DFT results

ωB97M-V/C-PCM//B3LYP-D4 run on breaking of the Ga-P bond in a cluster model of GaP, Ga(OH)2(H2O)-PH2, on reaction with HF in the aqueous phase, 2 additional explicit H₂O, etchant at 1 mol L⁻¹, path starting with binding of the new group at the metal center (remark: this method missed its lab check; in ωB97M-V/SMD it lies below a neighboring minimum, so is no barrier from that side; includes the metal's uptake of water; the metal may hold too few waters) finished: Gibbs free energy change from the isolated reactants to transition state 3 (gallium–phosphorus bond scission) at 25 °C = -24.0 kJ mol⁻¹
ωB97M-V/C-PCM//B3LYP-D4 run on H3O⁺-mediated Si–C bond hydrolysis in SiF3–CH3 (low-k SiCOH cluster model) in aqueous solution, 3 additional explicit water molecules, 1 M etchant, associative mechanism (remark: this method missed its lab check; in ωB97M-V/SMD it lies below a neighboring minimum, so is no barrier from that side; probably too high, as the hydronium must stay beside the bond) finished: Gibbs free energy change from the isolated reactants to transition state 3 (silicon–oxygen bond scission) at 25 °C = 113.3 kJ mol⁻¹
ωB97M-V/C-PCM//B3LYP-D4 run on F⁻-induced scission of the Al–O bond of Al(OH)2(H2O)-OSi(OH)3 (a model cluster for Al silicate) in water, 3 additional explicit H₂O, etchant at 1 mol L⁻¹, path starting with binding of the new group at the metal center (remark: this method missed its lab check; in ωB97M-V/SMD it lies below a neighboring minimum, so is no barrier from that side; includes the metal's uptake of water; the metal may hold too few waters; forms with a further bridge, which can be much lower, were left out) finished: Gibbs free energy change from the isolated reactants to transition state 3 (aluminum–oxygen bond scission) at 25 °C = -28.3 kJ mol⁻¹
DLPNO-CCSD(T)/CBS//B3LYP-D4 plus ωB97M-V/SMD solvation run on aqueous cleavage of the Si-F bond of Si(OSiH3)3-F (a cluster model of fluorinated SiO2) by water, +3 explicit H2O, pure H2O, associative (remark: this method missed its lab check; in ωB97M-V/SMD it lies below a neighboring minimum, so is no barrier from that side) finished: Gibbs free energy change at 25 °C from the isolated reactants to the third transition state (transfer of hydrogen) = 71.1 kJ mol⁻¹
r2SCAN-D4/SMD//B3LYP-D4 run on aqueous cleavage of the Ge-H bond of GeH(GeH3)2-H (a cluster model of germanium) by water (helped by ethylenediamine), 3 additional explicit water molecules, 1 M etchant, associative mechanism (remark: this method missed its lab check; in ωB97M-V/SMD it lies below a neighboring minimum, so is no barrier from that side) finished: Gibbs free energy change at 25 °C from the isolated reactants to the third transition state (transfer of hydrogen) = 117.8 kJ mol⁻¹
r2SCAN-D4/SMD//B3LYP-D4 run on oxidation by H2O2(aq) combined with F⁻ of the germanium-silicon bond in the GeH2(SiH3)-SiH3 cluster used to model SiGe, 3 extra explicit H2O, preassociated etchant at 1 mol/L, multistep oxidation (remark: this method missed its lab check; no saddle was found, so a constrained structure stands in for it) finished: ΔG(TS3, Si–O formation) vs. separated reactants at 25 °C = 64.6 kJ mol⁻¹
ωB97M-V/SMD//B3LYP-D4 run on breaking of the Si-O bond in a cluster model of SiO2, SiF3-OSi(OH)3, on reaction with HF in the aqueous phase, 3 additional explicit water molecules, 1 M etchant, associative mechanism (remark: this method missed its lab check; in ωB97M-V/SMD it lies below a neighboring minimum, so is no barrier from that side) finished: Gibbs free energy change at 25 °C from the isolated reactants to the third transition state (transfer of hydrogen) = -1.4 kJ mol⁻¹
ωB97M-V/SMD//B3LYP-D4 run on Si-N bond breaking in silicon nitride (modeled by the cluster Si(OH)3-NHSiH3) by an aqueous F⁻/NH4⁺ etchant, extra explicit H2O: 3, etchant: 1 mol/L, preassociated, mechanism: associative (remark: this method missed its lab check; in ωB97M-V/SMD it lies below a neighboring minimum, so is no barrier from that side) finished: Gibbs energy ΔG at 25 °C of transition state 3 (silicon–nitrogen bond cleavage accompanied by hydrogen transfer) referenced to infinitely separated reactants = 14.2 kJ mol⁻¹